DFT results

Cu2InGaO4 (space group P-3m1) | GGA-PBEsol | formation enthalpy: -1.22 eV atom⁻¹